[PW91] BaTiTe3 [P63/mmc]: calculated band gap = 0.0 eV
[PET-OMAD-S (machine-learned potential)] Na3As-type Rb3Sb (0001) surface, 11.1 Å slab: surface energy γ = 0.2 J m-2
[SevenNet-l3i5 (machine-learned potential)] YBiO4 [I41/amd], yttrium-site lead (Pb_{Y}), 1 in every 4 substituted: substitution energy = 6.8 eV
[DFT (PBE)] Ga2SeS [P63mc], nanosheet, 4-layer slab (remark: doubtful): CBM depth below vacuum = 4.7 eV